zirconium titanium oxide (ZrTiO4) (space group R-3m) by r²SCAN => a-axis length 3.529 angstrom, c-axis length 16.90 angstrom, density ρ 5.551 g/cm^3, ⟨d_NN⟩ 2.098 angstrom; vs experiment: ZrTiO4 (orthorhombic, Pbcn): density = 5.15 g/cm³ (theoretical density from unit cell)
titanium rhenium telluride (TiReTe4) (space group Pmmn) by sX-LDA => theoretical electronic band gap 0.00 eV
zirconium gallium phosphide (Zr6GaP2) (space group P-62m), (0001) biaxial strain, ε_∥ = +3%, ε_⊥ = 0 by HSE => theoretical electronic band gap 0.00 eV
Zr2HgAl intermetallic (space group P4/mmm) by GGA-PBEsol => V/N 19.6 Å³ per atom
MnCr3Pt12 intermetallic (space group Im-3m) by MACE-MPA-0 (machine-learned potential) => heat of formation -0.29 eV atom⁻¹
calcium platinum silicide (CaPt3Si2) (space group P6/mmm), fixed CaNi3Si2 cell by DFT-LDA => density of states within about 0.2 eV of the Fermi energy 0.350 states/eV per atom
MoS2Se4Ti2 (space group P3m1), fixed Nb2MoS2Se4 cell by r2SCAN+rVV10 => ⟨d_NN⟩ 2.510 angstrom, mean distance d_avg of the 6 nearest atoms from the Ti site 2.538 angstrom
TaCoIrNi intermetallic (space group Pmmm) by GGA-PBEsol => theoretical electronic band gap 0.00 eV
dolomite CaMgC2O6 (space group R-3), -0.8% uniaxial strain along [11-20] by HSE (remark: doubtful) => direction-averaged hole mass m_h (harmonic mean) 3.793 m₀
WTaMoNi5 intermetallic (space group Cm) by r²SCAN => frequency of the lowest Γ-point optical mode (negative values denote imaginary frequencies) 60.84 1/cm
CaGe2O7Ti (space group C2), +0.5% (001) biaxial strain by HSE => V/N 12.5 Å³ per atom
zirconium tin platinum sulfide (ZrSn2PtS8) (space group P3m1), +3% strain applied along the [1-100] axis by rev-vdW-DF2 => direction-averaged hole mass m_h (harmonic mean) 1.641 m₀, strain energy 7.316 meV per atom, σ (uniaxial, tension positive) 3.651 GPa
MgMn2Al5 intermetallic (space group I4/mmm) by DFT-LDA => net magnetic moment μ 0.00 μB per atom
indium gold oxide (InAu3O6) (space group P-1) by GGA-PBEsol (remark: doubtful: it relaxed to a cell whose proportions differ from the given one's by over 8%; without LO-TO splitting) => top zone-centre optical mode 722 1/cm
silver iodide (AgI3) (space group R-3m), at p = 3 GPa by GGA-PBEsol => theoretical electronic band gap 0.00 eV
MnFePd3Ni3 intermetallic (space group C2/m) by GGA-PBEsol => K_0 199 GPa
Sc3Rh2Pt intermetallic (space group P4/mmm), (001) biaxial strain, ε_∥ = -3%, ε_⊥ = 0 by GGA-PBEsol (remark: doubtful: the k-mesh, or the interpolation on it, may be too coarse) => density of states within about 0.2 eV of the Fermi energy 0.427 states/eV per atom, strain energy 34.45 meV per atom, average of the two in-plane principal stresses (tension taken as positive) -11.76 GPa
elpasolite Br6Cs2NaY, (001) biaxial strain, ε_∥ = +1.6%, ε_⊥ = 0 by GGA-PBEsol => ⟨d_NN⟩ 3.020 angstrom, minimum distance from Cs to its nearest neighbors 4.000 angstrom, maximum first-shell Cs–neighbour separation r_max 4.031 angstrom
Lu4Pd5In intermetallic (space group P4/mmm) by GGA-PBEsol => heat of formation -0.83 eV atom⁻¹
ScBi2Se4 (space group R-3m) by DFT-LDA => density of states within about 0.2 eV of the Fermi energy 0.376 states/eV per atom
C6H9N3S2 (space group P21), +1.5% (001) biaxial strain by rVV10 => maximum first-shell C–neighbour separation r_max 1.694 angstrom, (001) out-of-plane strain -0.235 %
magnesium lead tin sulfide (MgPb3Sn2S6) (space group P3m1) by r²SCAN => heat of formation -0.71 eV atom⁻¹
AsCd2Cu2P (space group P-6m2) by PET-MAD-S 1.6 (machine-learned potential) => V/N 17.6 Å³ per atom
NbO8SbSc2 (space group Cmmm) by GGA-PBEsol => v_t (polycrystal) 4.253 km s⁻¹, Debye characteristic temperature from elastic data 620.1 K